the gas-phase dissociation WF3Cl → WF2Cl + F by B2GP-PLYP-D3(BJ)//ωB97X-D3(BJ) (remark: not checked against measurements; a ground state's spin is unsure) => bond strength (BDE, 0 K) 5.18 eV
gas-phase dissociation Ti(vinyl)4 → Ti(vinyl)3 + C2H3 by PBE0-D3(BJ)//ωB97X-D3(BJ) (remark: not checked against measurements) => bond strength (BDE, 0 K) 2.54 eV
cleavage of the SiH–I bond in gas-phase SiHI by PBE0-D3(BJ)//ωB97X-D3(BJ) (remark: not checked against measurements) => bond strength (BDE, 0 K) 3.05 eV
gas-phase dissociation GeH3(OSiMe3) → GeH2(OSiMe3) + H by B2GP-PLYP-D3(BJ)//ωB97X-D3(BJ) (remark: not checked against measurements) => bond strength (BDE, 0 K) 3.46 eV